formula, symmetry, system, method, remark, conduction-band effective mass [m0]
HfZr2O6, Immm, at 12 GPa, DFT-PBEsol, -, 0.75
HfSiC2, R3m, -, DFT-PBEsol, doubtful, 0.43
Zn2STe, P3m1, -, revPBE, -, 0.15
B2NP, C2/m, -, r2SCAN+rVV10, -, 0.28
ordered Hg0.25Mg0.75S0.75Se0.25, P3m1, -, WC, -, 0.17
ordered PbZr0.5Hf0.5O3, Pmm2, +0.8% [001] uniaxial strain, DFT-PBE, -, 0.34
BiFeTa2O8, Cm, -, PBE+U, doubtful, 2.14
ordered Hf0.25Zr0.75O2, P-42m, -, RPBE, -, 0.83
PtGeO2, P4mm, -, rev-vdW-DF2, doubtful, 0.39
MnCl2, C2/m, -1% equibiaxial strain in (001), DFT (LDA), -, 1.78
Al4Sb3Bi, Pmm2, -, DFT (LDA), -, 0.32
SnBi2Te4, -, sheet, DFT-PBEsol, -, 0.10
Au2ScGaSe4, P-3m1, -, r2SCAN+D3(BJ), -, 0.13
ilmenite-type MgGeO3, R-3, -, revPBE, -, 0.31
Na2NbBiO6, R-3, -, DFT-PBEsol, -, 0.52
elpasolite Rb2NaAlF6, Fm-3m, -, DFT-PBE, -, 0.50